magnesium hafnate [R3c]
functional: r2SCAN meta-GGA
electron polaron level below the CBM: 1.34 eV
self-trapping energy of the electron polaron: 0.48 eV
E_ST (electron localised on a metal or metalloid): 0.48 eV

geikielite (magnesium metatitanate)
functional: r2SCAN meta-GGA
electron polaron level below the CBM: 1.65 eV
self-trapping energy of the electron polaron: 0.68 eV

YVO4 [I41/amd]
functional: r²SCAN+rVV10
electron polaron level below the CBM: 1.21 eV
self-trapping energy of the electron polaron: 0.35 eV
E_CBM − E_level for an electron self-trapped on vanadium: 1.21 eV

Ca3 O8 Ta2 [I4₁/a]
functional: r2SCAN meta-GGA
electron polaron level below the CBM: 1.92 eV
self-trapping energy of the electron polaron: 0.74 eV
E_CBM − E_level for an electron self-trapped on tantalum: 1.92 eV

CaFe2O4-type strontium yttrate
functional: r2SCAN meta-GGA
electron polaron level below the CBM: 0.98 eV
self-trapping energy of the electron polaron: 0.01 eV
E_CBM − E_level for an electron self-trapped on yttrium: 0.98 eV

tetrapotassium divanadate [C2/m]
functional: r2SCAN meta-GGA
electron polaron level below the CBM: 2.03 eV
self-trapping energy of the electron polaron: 0.81 eV

O5 Sr1 Ti2 [Cmcm]
functional: r2SCAN meta-GGA
electron polaron level below the CBM: 0.75 eV
self-trapping energy of the electron polaron: 0.22 eV
E_CBM − E_level for an electron self-trapped on titanium: 0.75 eV

K2Ti2O5 [C2/m]
functional: r2SCAN meta-GGA
electron polaron level below the CBM: 1.39 eV
self-trapping energy of the electron polaron: 0.51 eV
E_ST (electron localised on a metal or metalloid): 0.51 eV

Ba2 O7 Ta2 [Cmcm]
functional: r2SCAN meta-GGA
electron polaron level below the CBM: 0.88 eV
self-trapping energy of the electron polaron: 0.26 eV
E_ST (electron localised on a metal or metalloid): 0.26 eV

Al1 O6 Y3 [Cmc2₁]
functional: r2SCAN meta-GGA
electron polaron level below the CBM: 2.00 eV
self-trapping energy of the electron polaron: 0.61 eV
E_CBM − E_level for an electron self-trapped on yttrium: 2.00 eV